Computed values

According to rVV10, ZrHfSe<sub>3</sub>Te [No. 156] (-1.5% strain applied along the [1-100] axis) has a lowest zone-center optical phonon frequency (negative if imaginary) of 22.00 cm⁻¹.
According to r2SCAN, Mn<sub>2</sub>SrP<sub>2</sub> [No. 164] (remark: doubtful: it relaxed to a cell whose proportions differ from the given one's by over 8%) has a lowest zone-center optical phonon frequency (negative if imaginary) of 117.0 cm⁻¹.
According to r2SCAN, NiPtGeSi [No. 25] (P = 2.5 GPa) has a lowest zone-center optical phonon frequency (negative if imaginary) of 126.9 cm⁻¹.
At the PET-MAD-S 1.6 (machine-learned potential) level, TaCs3Se2Po2 [Fmm2, No. 42] shows a lowest zone-center optical phonon frequency (negative if imaginary) of 29.51 cm⁻¹.
According to PBEsol, ZnTe [P6422] (+6.75% shear strain between [0001] and [1-100]) has a lowest zone-center optical phonon frequency (negative if imaginary) of 41.92 cm⁻¹.
According to r2SCAN, Ca4Cu3AuGa2 [Cm] has a lowest zone-center optical phonon frequency (negative if imaginary) of 62.53 cm⁻¹.
According to PBEsol, MnCuGa [P63/mmc] (+2.4% biaxial strain in the (11-20) plane, other dimensions held) has a lowest zone-center optical phonon frequency (negative if imaginary) of 67.58 cm⁻¹.
At the LDA level, CuBaSb [No. 187] shows a lowest zone-center optical phonon frequency (negative if imaginary) of 91.49 cm⁻¹.
At the PBEsol level, VCsOBrCl<sub>3</sub> [No. 1] shows a lowest zone-center optical phonon frequency (negative if imaginary) of 39.81 cm⁻¹.
At the HSE06 level, Hf2Zr2P [P-3m1] shows a lowest zone-center optical phonon frequency (negative if imaginary) of 75.31 cm⁻¹.
At the GFN1-xTB (tight binding) level, ZnBe<sub>3</sub>SeTe<sub>3</sub> [No. 6] (+2% (100) biaxial strain, out-of-plane dimension fixed) shows a lowest zone-center optical phonon frequency (negative if imaginary) of 65.64 cm⁻¹.
According to r2SCAN, MgB<sub>2</sub>C<sub>2</sub> [No. 58] (P = 5 GPa) has a lowest zone-center optical phonon frequency (negative if imaginary) of 161.6 cm⁻¹, an average κ<sub>L</sub> at 300 K of 55.84 W/m·K and a directionally averaged lattice thermal conductivity at 300 K without isotope scattering of 63.80 W/m·K.